Compound	Symmetry	System	Theory	Result
tetragonal SrRhNiGa2	I-4m2	Co dopant on a Rh site, 1 in every 5 substituted	r²SCAN	a 4.143 Å; unit cell dimension c 10.78 Å; average nearest-neighbor distance at the 4-coordinate dopant site 2.329 Å; volume change per atom -0.859 %
tetragonal TiTe4	P4/mcc	-	PBEsol	a 6.440 Å; unit cell dimension c 6.676 Å; mass per unit volume 6.695 g/cm3; average nearest-neighbor distance 2.846 Å; mean bond length at the Ti site for 8-fold coordination 2.846 Å
MoP2	Cmc21	Se substituting for Mo, 1 in 12	r²SCAN	a 3.211 Å; unit cell dimension b 11.22 Å; unit cell dimension c 5.025 Å; average nearest-neighbor distance at the 7-coordinate dopant site 2.649 Å; volume change per atom 2.236 %
rhombohedral Co3Pt3Cu	R3m	Fe dopant on a Co site (site 1 of 3), doped with 16.7% iron	r²SCAN	a 2.674 Å; unit cell dimension c 45.40 Å; average nearest-neighbor distance at the 12-coordinate dopant site 2.641 Å; volume change per atom 0.547 %